DFT results

- amorphous oxide with a metal composition of In:Ga:Zn = 5:1:3, In atom (neighbours O at 2.12, 2.19, 2.21, 2.26 and 2.26 Å; nearest metal In at 3.11 Å; 2.02 Å from the defect) with the most spin in its sphere at an O vacancy (charge +1; the missing O was bonded to 4 In; nearest metals In at 2.0 Å, In at 2.0 Å, In at 2.3 Å, In at 3.6 Å and In at 3.7 Å): LAK on r²SCAN geometries (remark: a learned potential made the glass; it may ionize in a larger cell; this form is never the stable one in HSE06) local s spin magnetization inside the PAW sphere 0.051 electrons, atomic p spin population (PAW sphere) 0.042 electrons, on-site d spin population (PAW sphere) 0.007 electrons
- a-Al2O3 (7.2 OH/nm²), pentanenitrile adsorbed, 1.11 nm² cell: transition-state theory on HSE06-D3(BJ)//r²SCAN+rVV10 (remark: not checked against measurements; one patch of a glass that a learned potential made; the slab has a lower form) kB T² d ln k_des/dT for molecular desorption at 250 °C 1.06 eV, log10 of the rate coefficient for molecular desorption in s⁻¹ at 150 °C 5.1, log10 of the rate coefficient for molecular desorption in s⁻¹ at 250 °C 7.5, log10 of the rate coefficient for molecular desorption in s⁻¹ at 350 °C 9.1, log10 of the rate coefficient for molecular desorption in s⁻¹ at 450 °C 10.3